Pb₃S₂Se [I4/mmm, No. 139], 4 GPa by r²SCAN (remark: without LO-TO splitting) -> highest zone-center phonon frequency 202 cm-1
TaVPd₂Si₄ [P4/mmm, No. 123] by HSE06 (remark: without LO-TO splitting) -> highest zone-center phonon frequency 362 cm-1
InGa₅BAs₇ [R3m, No. 160], uniaxial [0001] strain of +3%, laterally clamped by r²SCAN (remark: without LO-TO splitting) -> highest zone-center phonon frequency 595 cm-1
Sr4BaO5 [I4/mmm] by r²SCAN (remark: without LO-TO splitting) -> highest zone-center phonon frequency 448 cm-1
NbPtS₃Se [P3m1, No. 156] by HSE06+D3(BJ) (remark: without LO-TO splitting) -> highest zone-center phonon frequency 411 cm-1
CuSnF₆ [P1̄, No. 2], -1.5% uniaxial deformation along [010] by r²SCAN (remark: without LO-TO splitting) -> highest zone-center phonon frequency 611 cm-1
HfTi₂InB [P4/mmm, No. 123] by r²SCAN (remark: without LO-TO splitting) -> highest zone-center phonon frequency 670 cm-1
PNO₂F₆ [C2/m, No. 12] by r2SCAN+D3(BJ) (remark: without LO-TO splitting) -> highest zone-center phonon frequency 2443 cm-1
Ta2WCu [Fm-3m] by PET-OMat-S (machine-learned potential) (remark: without LO-TO splitting) -> highest zone-center phonon frequency 176 cm-1
TiNi₃ [Pm3̄m, No. 221], same cell size and shape as TiRh₃ by r²SCAN (remark: without LO-TO splitting) -> highest zone-center phonon frequency 154 cm-1
Mg₃STe₂ [Imm2, No. 44] by PET-MAD-S 1.6 (machine-learned potential) (remark: without LO-TO splitting) -> highest zone-center phonon frequency 331 cm-1
Eu₂AgMg [Amm2, No. 38] by r²SCAN (remark: doubtful: it relaxed to a cell whose proportions differ from the given one's by over 8%; without LO-TO splitting) -> highest zone-center phonon frequency 211 cm-1
V₄MoAl [P4/mmm, No. 123], 2 GPa by HSE06 (remark: without LO-TO splitting) -> highest zone-center phonon frequency 354 cm-1
CdAs₂ [I4₁22, No. 98], -0.8% uniaxial deformation along [001] by PBEsol (remark: without LO-TO splitting) -> highest zone-center phonon frequency 252 cm-1
Mg₃SnTe₄ [R3̄m, No. 166] by MACE-MPA-0 (machine-learned potential) (remark: without LO-TO splitting) -> highest zone-center phonon frequency 233 cm-1
Mg₂Cd₅Te₇ [R3m, No. 160] by PBEsol (remark: without LO-TO splitting) -> highest zone-center phonon frequency 270 cm-1